According to HSE06, In2GaAlSb4 (R3m, no. 160) has a calculated band gap Eg of 0.4 eV.
At the WC level, Na2LiAlI4 (I4/mmm, no. 139) shows an elastic-constant Debye temperature TD of 165.1 K.
At the r²SCAN level, BaSrMg4 (F-43m, no. 216) shows an average DOS within approximately ±0.2 eV of the Fermi level of 0.854 states/eV per atom.
At the PBEsol level, Fe3CoB2 (Fmm2, no. 42) shows a B0 of 274 GPa.
At the MACE-MPA-0 (machine-learned potential) level, MnFeNiGa (F-43m, no. 216) shows a formation energy of -0.2 eV atom⁻¹.
According to TASK, GaAlB2As4 (Amm2) has a me* of 0.22 m_e.
According to PBEsol+SOC, yttrium digermanate (C2/m, no. 12) (-1% biaxial strain in the (001) plane) (remark: without LO-TO splitting) has a highest optical phonon frequency at Γ of 945 1/cm.
According to PET-OMat-S (machine-learned potential), TaNiSb (P63/mmc, no. 194) has an arithmetic mean of the Voigt and Reuss shear moduli of 32.37 GPa, a Young's modulus E in the Hill approximation of 90.94 GPa, a polycrystalline Poisson's ratio ν (Hill average) of 0.405, a polycrystalline longitudinal sound velocity of 4.083 km/s, a transverse acoustic velocity vT in polycrystalline form of 1.635 km/s and an elastic-constant Debye temperature TD of 216.5 K.
According to r²SCAN, Fr2NaTl3Cl6 (Amm2, no. 38) has a mass density of 4.776 g/cm³, a ⟨dNN⟩ of 3.046 Å, a unit-cell edge length a of 6.498 Å, a unit-cell edge length b of 6.624 Å, a c lattice constant of 20.92 Å and a mean first-shell distance at the Na site of 2.642 Å.
At the HSE06 level, GaAlN2 (R3m, no. 160) (+1.2% biaxial strain in the (0001) plane) shows a calculated min. direct gap of 3.776 eV.
According to PBEsol+DMFT, Fe2CoZn (P4mm, no. 99) has a largest lasting magnetic moment of any d shell in the paramagnetic regime of 2.238 Bohr magnetons and a largest instantaneous d-shell moment m_inst of 2.561 Bohr magnetons.
At the PBEsol level, CuAu2Zn (P4mm, no. 99) (remark: without LO-TO splitting) shows a highest optical phonon frequency at Γ of 188 1/cm.
According to PET-OMAD-S (machine-learned potential), ZnCd2Se3 (P3m1, no. 156) (-3% uniaxial strain along [0001], other dimensions held) (remark: without LO-TO splitting) has a highest optical phonon frequency at Γ of 238 1/cm.
According to rVV10, AlSiS (R-3m, no. 166) has a minimum optical phonon frequency ω_min at the Γ point (imaginary modes negative) of 76.57 1/cm, a lattice thermal conductivity at 300 K, averaged over x, y and z of 24.31 W/m·K, a κ_lat ⊥ c at 300 K of 34.68 W/m·K and an orientation-averaged phonon thermal conductivity at 300 K for isotopically pure material of 24.83 W/m·K.
According to LDA, PbSiGe2 (C2/m, no. 12) has an atomic volume of 25 Å3/atom.
According to r²SCAN+D3(BJ), Cs2NaInBr3Cl3 (Fmm2, no. 42) has a formation energy of -1.9 eV atom⁻¹.
According to HSE06, TiRuGa (P-62m) has an atomic volume of 15 Å3/atom.
According to PET-OMat-S (machine-learned potential), MoPt2 (Immm) (+1.6% biaxial strain in the (100) plane, other dimensions held) (remark: without LO-TO splitting) has a highest optical phonon frequency at Γ of 162 1/cm.
At the PBEsol level, Ta3Pd2 (I4/mmm, no. 139) (+2% biaxial strain in the (001) plane) (remark: doubtful) shows a strain energy of 11.79 meV atom⁻¹.
At the r²SCAN+D4+SOC level, Rb2CaThO4 (P2/m, no. 10) shows an atomic volume of 18 Å3/atom.
According to LDA+U, LiBiTi2O6 (P4mm, no. 99) (remark: doubtful: it relaxed to a cell whose proportions differ from the given one's by over 8%) has an atomic volume of 12 Å3/atom.
According to MS-B86bl, Zr6PtSb2 (P-62m, no. 189) (+1.2% biaxial strain in the (11-20) plane) has an average DOS within approximately ±0.2 eV of the Fermi level of 0.692 states/eV per atom, a strain energy of 3.898 meV atom⁻¹ and an average in-plane normal stress (+ tensile, − compressive) of 2.360 GPa.
At the r²SCAN level, InAu2Sb (Pm) (-1.5% uniaxial strain along [010]) (remark: without LO-TO splitting) shows a highest optical phonon frequency at Γ of 143 1/cm.
According to PBEsol, Cu2ZnBr4 (P-42m, no. 111) has a formation energy of -0.6 eV atom⁻¹.
According to r²SCAN+SOC, tantalum monoarsenide (I41md, no. 109) (+1.5% uniaxial strain along [001]) has a strain energy of 2.241 meV atom⁻¹ and a σ (uniaxial, tension positive) of 2.770 GPa.
According to r²SCAN, BaRhSi3 (I4mm, no. 107) has a mass density of 5.561 g/cm³, a ⟨dNN⟩ of 2.625 Å, a unit-cell edge length a of 4.355 Å, a c lattice constant of 10.22 Å and a ⟨dNN⟩ (Rh site, 5-fold coordination) of 2.458 Å.
According to HSE06+D3(BJ), pyrophyllite dehydroxylate (Al2Si4O11) (+2.25% biaxial strain in the (001) plane, other dimensions held) has a minimum optical phonon frequency ω_min at the Γ point (imaginary modes negative) of 93.26 1/cm.
According to PBEsol, Mo2Ru2CN (Pm, no. 6) has a room-temperature resistivity of 47 μΩ cm.
At the HSE06 level, ZrNiAgAl (P-3m1) shows a minimum optical phonon frequency ω_min at the Γ point (imaginary modes negative) of 98.86 1/cm.
At the PBEsol level, Pb6SnSe7 (R-3m, no. 166) shows a minimum optical phonon frequency ω_min at the Γ point (imaginary modes negative) of 25.89 1/cm.
At the PBEsol level, Fr2CuAgO4 (Amm2, no. 38) shows an arithmetic mean of the Voigt and Reuss shear moduli of 10.81 GPa, a Young's modulus E in the Hill approximation of 29.04 GPa, a max. Γ phonon freq. (computed cell) of 621.5 1/cm, a mixing enthalpy with respect to Cmcm FrCuO2 and Cmcm FrAgO2 of 7.276 meV atom⁻¹, a polycrystalline Poisson's ratio ν (Hill average) of 0.344 and a polycrystalline longitudinal sound velocity of 2.752 km/s.
At the r²SCAN level, CaLa2SnO (P4/mmm) shows an atomic volume of 25 Å3/atom.